Within rev-vdW-DF2, the band of the Si-O stretch of O bonded to Ru and Si (the higher in wavenumber of 2 such; one mode per cell) at the reacting site after the step O-H* + O-Ru(EtCp)* → (O)2Ru* + EtCpH (earlier: Ru(EtCp)(dmpd) binds at O-H and loses dmpd as Hdmpd; dmpd = 2,4-dimethylpentadienyl) on a-SiO2 with 4.1 surface OH sites per nm² (1.5 nm² supercell) (remark: not checked against measurements; one small patch, and a learned potential made the glass; the product may have lower forms) is found to have an out-of-plane IR intensity per cell of 83 km/mol.